DFT results

Compound, Space group, Case, Method, Remark, Result
(100) SrPt₂ZnGe surface, "I4̄m2, No. 119", t_film = 4.3 Å, r2SCAN meta-GGA, -, average nearest-neighbor distance 2.598 angstrom; distance between the top and bottom atomic planes of the slab 2.584 angstrom; shortest interatomic distance 2.435 angstrom
In5PAs4, I4/mmm, "(110) surface, 11.2 Å film", r2SCAN meta-GGA, -, average nearest-neighbor distance 2.755 angstrom; distance between the top and bottom atomic planes of the slab 8.669 angstrom; shortest interatomic distance 2.672 angstrom
(010) GaAl₂B₂N₅ surface, "Imm2, No. 44", t_film = 21.4 Å, HSE06 hybrid DFT, -, average nearest-neighbor distance 1.675 angstrom; distance between the top and bottom atomic planes of the slab 19.59 angstrom; shortest interatomic distance 1.542 angstrom
(100) LaBiO₃ surface, "Pnma, No. 62", t_film = 6.5 Å, r2SCAN meta-GGA, -, average nearest-neighbor distance 2.141 angstrom; distance between the top and bottom atomic planes of the slab 4.992 angstrom; shortest interatomic distance 2.077 angstrom
(001) Pt₄Cu₅Ge surface, "P1̄, No. 2", t_film = 11.5 Å, r2SCAN meta-GGA, -, average nearest-neighbor distance 2.478 angstrom; distance between the top and bottom atomic planes of the slab 10.21 angstrom; shortest interatomic distance 2.380 angstrom
(110) Cr₈Co surface, "I4/mmm, No. 139", t_film = 11.9 Å, r2SCAN meta-GGA, doubtful, average nearest-neighbor distance 2.417 angstrom; distance between the top and bottom atomic planes of the slab 10.32 angstrom; shortest interatomic distance 2.388 angstrom
Cd2ZnS2Te, Imm2, "(100) surface, 8.3 Å film", HSE06 hybrid DFT, -, average nearest-neighbor distance 2.457 angstrom; distance between the top and bottom atomic planes of the slab 6.677 angstrom; shortest interatomic distance 2.294 angstrom
MgV₂O₂F₈, "C2/m, No. 12", "2D form, 3-layer stack", r²SCAN+D3(BJ), -, average nearest-neighbor distance 1.753 angstrom; thickness excluding van der Waals radii 19.49 angstrom; average spacing between adjacent layers 6.721 angstrom
ScMnRh2, Fm-3m, "(110) surface, 8.7 Å film", DFT (PBEsol), -, average nearest-neighbor distance 2.616 angstrom; distance between the top and bottom atomic planes of the slab 6.814 angstrom; shortest interatomic distance 2.566 angstrom
CoCrAs2, Pmn21, "(100) surface, 5.2 Å film", r2SCAN meta-GGA, -, average nearest-neighbor distance 2.380 angstrom; distance between the top and bottom atomic planes of the slab 3.794 angstrom; shortest interatomic distance 2.325 angstrom
(110) YTaN₂O surface, "Pmc2₁, No. 26", t_film = 12.5 Å, HSE06 hybrid DFT, -, average nearest-neighbor distance 2.009 angstrom; distance between the top and bottom atomic planes of the slab 13.14 angstrom; shortest interatomic distance 1.863 angstrom
TaGa2Al, -, "(100) film, about 11 Å thick ({110} on the underlying tetragonal axes), with In for the outermost Al", DFT (PBEsol), -, average nearest-neighbor distance 2.691 angstrom; thickness excluding van der Waals radii 10.42 angstrom; distance from a substituent to the closest unsubstituted atom of the slab 2.988 angstrom
(112̄0) NiAg₂Al₅ surface, "R3m, No. 160", t_film = 7.1 Å, DFT (PBEsol), "doubtful: the cells may differ in a second way, such as a distortion that only some of them made, so their differences needn't come from the stated change", average nearest-neighbor distance 2.616 angstrom
(100) Ga₂BAs₂Sb surface, "Imm2, No. 44", t_film = 3.9 Å, HSE06 hybrid DFT, -, average nearest-neighbor distance 2.183 angstrom; distance between the top and bottom atomic planes of the slab 2.650 angstrom; shortest interatomic distance 2.027 angstrom
(0001) Pt₂Te surface, "P6₃/mmc, No. 194", t_film = 4.3 Å, r2SCAN meta-GGA, -, average nearest-neighbor distance 2.662 angstrom; distance between the top and bottom atomic planes of the slab 2.816 angstrom; shortest interatomic distance 2.662 angstrom
(110) ordered Cs₀.₈K₀.₂Au surface, "P4/mmm, No. 123", t_film = 11.7 Å, r2SCAN meta-GGA, -, average nearest-neighbor distance 3.495 angstrom; distance between the top and bottom atomic planes of the slab 9.197 angstrom; shortest interatomic distance 3.032 angstrom
(101) Ag₃Cu₂ surface, "P4/mmm, No. 123", t_film = 11.1 Å, r2SCAN meta-GGA, -, average nearest-neighbor distance 2.619 angstrom; distance between the top and bottom atomic planes of the slab 10.70 angstrom; shortest interatomic distance 2.415 angstrom
Ag2In3Bi, Fmm2, "(110) surface, 9.9 Å film", r2SCAN meta-GGA, -, average nearest-neighbor distance 2.850 angstrom; distance between the top and bottom atomic planes of the slab 8.215 angstrom; shortest interatomic distance 2.721 angstrom
(100) Hf₂Ni₂Au surface, "P4/mbm, No. 127", t_film = 6.9 Å, r2SCAN meta-GGA, -, average nearest-neighbor distance 2.542 angstrom; distance between the top and bottom atomic planes of the slab 5.434 angstrom; shortest interatomic distance 2.453 angstrom
SrNbO3, I4/mcm, "(100) surface, 11.3 Å film", r2SCAN meta-GGA, -, average nearest-neighbor distance 2.094 angstrom; distance between the top and bottom atomic planes of the slab 10.48 angstrom; shortest interatomic distance 1.876 angstrom
(100) Li₂RaGeSe₄ surface, "I4̄2m, No. 121", t_film = 10.5 Å, HSE06 hybrid DFT, -, average nearest-neighbor distance 2.537 angstrom; distance between the top and bottom atomic planes of the slab 9.880 angstrom; shortest interatomic distance 2.336 angstrom
KGdS2, R-3m, "(11-20) surface, 8.1 Å film", DFT (PBEsol), -, average nearest-neighbor distance 2.754 angstrom; distance between the top and bottom atomic planes of the slab 6.300 angstrom; shortest interatomic distance 2.591 angstrom
(112̄0) RuCoNi₂ surface, "R3̄m, No. 166", t_film = 6.3 Å, DFT (PBEsol), -, average nearest-neighbor distance 2.375 angstrom; distance between the top and bottom atomic planes of the slab 4.977 angstrom; shortest interatomic distance 2.290 angstrom
(001) SnO₂ surface, "Fd3̄m, No. 227", t_film = 6.7 Å, r2SCAN meta-GGA, -, average nearest-neighbor distance 2.064 angstrom; distance between the top and bottom atomic planes of the slab 4.871 angstrom; shortest interatomic distance 2.012 angstrom
(010) Ta₃Mo₂Rh surface, "Cmmm, No. 65", t_film = 20.1 Å, r2SCAN meta-GGA, -, average nearest-neighbor distance 2.727 angstrom; distance between the top and bottom atomic planes of the slab 17.85 angstrom; shortest interatomic distance 2.678 angstrom
Ti2MoMn3, P4/mmm, "(110) surface, 6.2 Å film", DFT (PBEsol), -, average nearest-neighbor distance 2.494 angstrom; distance between the top and bottom atomic planes of the slab 4.316 angstrom; shortest interatomic distance 2.421 angstrom
(112̄0) YScSe₂ surface, "R3m, No. 160", t_film = 7.6 Å, r2SCAN meta-GGA, -, average nearest-neighbor distance 2.653 angstrom; distance between the top and bottom atomic planes of the slab 6.245 angstrom; shortest interatomic distance 2.533 angstrom
(110) SrCa₂Al surface, "P4mm, No. 99", t_film = 5.4 Å, r2SCAN meta-GGA, -, average nearest-neighbor distance 3.316 angstrom; distance between the top and bottom atomic planes of the slab 3.010 angstrom; shortest interatomic distance 3.071 angstrom
(110) ZrCo₂Al surface, "Fm3̄m, No. 225", t_film = 6.4 Å, DFT (PBEsol), -, average nearest-neighbor distance 2.499 angstrom; distance between the top and bottom atomic planes of the slab 4.380 angstrom; shortest interatomic distance 2.418 angstrom
Hf2CuGe2, C2/m, "(001) surface, 8.6 Å film", r2SCAN meta-GGA, -, average nearest-neighbor distance 2.546 angstrom; distance between the top and bottom atomic planes of the slab 6.959 angstrom; shortest interatomic distance 2.366 angstrom
(101̄0) Ca₂YGa₆ surface, "P6/mmm, No. 191", t_film = 19.0 Å, DFT (PBEsol), doubtful, average nearest-neighbor distance 2.730 angstrom; distance between the top and bottom atomic planes of the slab 17.82 angstrom; shortest interatomic distance 2.502 angstrom
RhTeBr, "P3m1, No. 156", "2D form, 3-layer stack", r²SCAN+D3(BJ), -, average nearest-neighbor distance 2.598 angstrom; thickness excluding van der Waals radii 15.49 angstrom; average spacing between adjacent layers 6.277 angstrom